Task: estimate the DFT-r2SCAN result for Cs2I6MnO18 in R-3, No. 148.
Answer: calculated gap between filled and empty bands at the mesh's k-points, which can be wider than the band gap (0 if under 0.1 eV) 2.09 eV

Task: estimate the DFT-r2SCAN result for B2Ni2O5 in P-1, No. 2.
Answer: calculated gap between filled and empty bands at the mesh's k-points, which can be wider than the band gap (0 if under 0.1 eV) 2.47 eV

Task: estimate the PBE+U result for MoNiO8Sr4 in Cmmm, No. 65.
Answer: calculated gap between filled and empty bands at the mesh's k-points, which can be wider than the band gap (0 if under 0.1 eV) 1.68 eV

Q: What does PBE+U give for Cr2CoV6O18 in P-1?
A: The calculated gap between filled and empty bands at the mesh's k-points, which can be wider than the band gap (0 if under 0.1 eV) is 1.30 eV.

Q: What does DFT-PBE give for Bi4CMn6 in P6_3/mmc, No. 194?
A: The calculated gap between filled and empty bands at the mesh's k-points, which can be wider than the band gap (0 if under 0.1 eV) is 0.00 eV.

Task: estimate the PBE+U result for Al2Ca2FeO6 in P1, No. 1.
Answer: calculated gap between filled and empty bands at the mesh's k-points, which can be wider than the band gap (0 if under 0.1 eV) 0.00 eV

Q: What does DFT-PBE give for Fe8Ga3SnY3 in P6_3mc, No. 186?
A: The calculated gap between filled and empty bands at the mesh's k-points, which can be wider than the band gap (0 if under 0.1 eV) is 0.00 eV.

Q: What does PBE+U give for Ba2FeO6Ru in P-3m1, No. 164?
A: The calculated gap between filled and empty bands at the mesh's k-points, which can be wider than the band gap (0 if under 0.1 eV) is 0.43 eV.

Q: What does DFT-PBE give for Y3Ni2Al7 in R-3m?
A: The calculated gap between filled and empty bands at the mesh's k-points, which can be wider than the band gap (0 if under 0.1 eV) is 0.00 eV.

Q: What does PBE+U give for GdP12Ru4 in Im-3, No. 204?
A: The calculated gap between filled and empty bands at the mesh's k-points, which can be wider than the band gap (0 if under 0.1 eV) is 0.00 eV.

Task: estimate the PBE+U result for Ba3MoO9V2 in P1, No. 1.
Answer: calculated gap between filled and empty bands at the mesh's k-points, which can be wider than the band gap (0 if under 0.1 eV) 0.84 eV

Q: What does PBE+U give for Bi2Fe2O13Pb4 in Imm2, No. 44?
A: The calculated gap between filled and empty bands at the mesh's k-points, which can be wider than the band gap (0 if under 0.1 eV) is 0.00 eV.

Task: estimate the DFT-PBE result for Cr3PSi in Pnma, No. 62.
Answer: calculated gap between filled and empty bands at the mesh's k-points, which can be wider than the band gap (0 if under 0.1 eV) 0.00 eV

Task: estimate the DFT-r2SCAN result for CaCdCr4O8 in Pmmn.
Answer: calculated gap between filled and empty bands at the mesh's k-points, which can be wider than the band gap (0 if under 0.1 eV) 2.17 eV

Task: estimate the DFT-r2SCAN result for CoCs3O4Rb3 in P6_3mc, No. 186.
Answer: calculated gap between filled and empty bands at the mesh's k-points, which can be wider than the band gap (0 if under 0.1 eV) 0.00 eV

Q: What does DFT-PBE give for In11La2Ni15 in Cm, No. 8?
A: The calculated gap between filled and empty bands at the mesh's k-points, which can be wider than the band gap (0 if under 0.1 eV) is 0.00 eV.

Q: What does DFT-r2SCAN give for zircon-type O4TbV (remark: 4f levels left out)?
A: The calculated gap between filled and empty bands at the mesh's k-points, which can be wider than the band gap (0 if under 0.1 eV) is 3.08 eV.

Q: What does DFT-PBE give for Mn11In4Sn in P2/m?
A: The calculated gap between filled and empty bands at the mesh's k-points, which can be wider than the band gap (0 if under 0.1 eV) is 0.00 eV.

Task: estimate the DFT-PBE result for Ga12Nd4Ni in Im-3m, No. 229 (remark: 4f levels left out).
Answer: calculated gap between filled and empty bands at the mesh's k-points, which can be wider than the band gap (0 if under 0.1 eV) 0.00 eV

Q: What does DFT-PBE give for SrMnCu9P4 in C2/m?
A: The calculated gap between filled and empty bands at the mesh's k-points, which can be wider than the band gap (0 if under 0.1 eV) is 0.00 eV.

Q: What does PBE+U give for alpha-MoNiO4?
A: The calculated gap between filled and empty bands at the mesh's k-points, which can be wider than the band gap (0 if under 0.1 eV) is 3.24 eV.

Q: What does PBE+U give for BaF7FeV in C2, No. 5?
A: The calculated gap between filled and empty bands at the mesh's k-points, which can be wider than the band gap (0 if under 0.1 eV) is 2.19 eV.

Q: What does PBE+U give for Ba2La2O11V4 in Cmmm, No. 65?
A: The calculated gap between filled and empty bands at the mesh's k-points, which can be wider than the band gap (0 if under 0.1 eV) is 0.83 eV.

Q: What does DFT-r2SCAN give for MnNaO3Tl2 in P4_2/mnm, No. 136?
A: The calculated gap between filled and empty bands at the mesh's k-points, which can be wider than the band gap (0 if under 0.1 eV) is 1.03 eV.